First-principles data

At the DD-RSH-CAM level, MgZrTeO6 (P312) (+3% biaxial strain in the (11-20) plane) shows a calculated direct gap E_g,dir of 6.067 eV.
According to LDA, PbLi2Rb2O4 (C2/m, #12) has a calculated direct gap E_g,dir of 1.751 eV.